DFT (PBE) gives Sc2InAlN4 (P2/m) (+2.25% uniaxial strain along [001]) (remark: doubtful) an orientationally averaged effective hole mass (harmonic average) of 0.706 mₑ.
DFT (PBEsol) predicts that Y3CF5 (P-62m) (remark: doubtful) has an orientationally averaged effective hole mass (harmonic average) of 0.571 mₑ.
GFN1-xTB (tight binding) predicts that a sheet of Mo2SeS3 (-1.2% uniaxial strain along a shortest lattice vector) has an orientationally averaged effective hole mass (harmonic average) of 1.368 mₑ, a strain energy of 1.123 meV/atom and a 2D uniaxial stress σ (positive in tension) of -0.974 N/m.
r²SCAN+rVV10 predicts that AlGa2SbAs2 (Pm) has an orientationally averaged effective hole mass (harmonic average) of 0.142 mₑ.